Calculated properties

* h-boron nitride, N on the B site paired with a B vacancy, q = -2, S = 1/2, approximately C1 symmetry, experimental lattice: DD-PBE0 on HSE06 geometries spin population summed over all B atoms 0.19 electrons, spin population summed over all N atoms 0.81 electrons